We ran r2SCAN+rVV10 on single V atom on freestanding 1T-TiS₂ monolayer with two S vacancies at nearest sites on opposite faces (remark: this method missed its lab check; the empty opening is metastable; a lower state that displaces an atom of the sheet isn't counted) and found that its binding energy (at its deepest site, against the free atom, positive if bound) is 4.36 eV, its energy relative to bulk V (at its deepest site) is 0.55 eV and its energy relative to an adatom on the pristine sheet (at its deepest site) is 0.34 eV. We ran RPBE on rescaled r2SCAN geometries on the Ti-N pair (Ti on Rh's site and interstitial N) in Rh in Fm-3m (108-site supercell, 3.38 Å apart, sharing 3 host neighbours, N beside 6 Rh) (remark: not checked against measurements; the interaction reaches far, so further shells and periodic images may matter) and found that its binding energy (positive if they attract) is 0.094 eV. We ran r2SCAN+rVV10 on one Br atom on free-standing graphene with a Stone-Wales defect (remark: barely checked against measurements) and found that its binding energy (at its deepest site, against the free atom, positive if bound) is 0.92 eV, its energy relative to ½ Br2 (at its deepest site) is 0.24 eV and its energy relative to an adatom on the pristine sheet (at its deepest site) is -0.18 eV. When single Cd atom on freestanding 1H-MoSe₂ monolayer with an Se divacancy formed by removing the top and bottom Se atoms of one column is calculated with RPBE on r2SCAN+rVV10 geometries (remark: the same calculation in r2SCAN+rVV10 missed its lab check), the binding energy (at its deepest site, against the free atom, positive if bound) is -0.58 eV, the energy relative to the free atom (at the transition state for passing through) is 3.09 eV, the energy relative to an adatom on the pristine sheet (at its deepest site) is 0.43 eV and the energy relative to an adatom on the pristine sheet (at the transition state for passing through) is 2.93 eV.